Simulation summary

r²SCAN+rVV10//rev-vdW-DF2 gives c-[C(CHC)CCHCHCCH(O)]* → CCHCHCC(CHC)CHO* on Ru(10-15) (remark: not checked against measurements) a reaction energy with each species adsorbed separately of -0.66 eV.

r²SCAN+rVV10 gives the reaction Hf(NO3)4 → HfN4O12* (scission of its N-O bond) on clean Mo(110) (1.12 nm² cell) (remark: not checked against measurements; other bonds change too) a reaction energy to the adsorbed products, relative to the separated reactants of -10.32 eV.

optB88-vdW//r²SCAN+rVV10 predicts that the reaction Ru(cymene)(chd·H)* + H2 → Ru(chd·H)(H2)* + cymene (with further changes of bonds) on methylated amorphous SiO2 (a model of SiOCH), with 2.8 Si-CH3 and 1.4 OH per nm², carrying the product of O-H* + Ru(cymene)(chd) → O-Ru(cymene)(chd·H)* (1.45 nm² cell) (remark: not checked against measurements; one patch of a glass that a learned potential made; other bonds change too; the slab may have a lower form) has a reaction energy to the adsorbed products, relative to the separated reactants of 0.41 eV, an E(separated products) − E(separated reactants) of 1.35 eV and a by-product desorption energy of 0.93 eV.

optB88-vdW//r²SCAN+rVV10 predicts that the reaction [C5H14NSi]* + AlCl3 → Cl* + [C5H14NSi]AlCl2* at a full inhibitor layer of (dimethylamino)trimethylsilane (bound by SiMe3(NMe2) → SiC5H14N* + ½ H2; 2.0 per nm²) on clean W(110) (1.48 nm² cell) (remark: not checked against measurements; other bonds change too) has a reaction energy to the adsorbed products, relative to the separated reactants of -2.03 eV.